Computed values

* amorphous InGaZnO4, O atom (bonded to 1 In, 2 Ga and 1 Zn at 1.89 to 2.18 Å), defect-free, quenched sample 6: r²SCAN with semicore states (remark: such values missed their lab check; a learned potential made the glass) ¹⁷O C_Q 2.21 MHz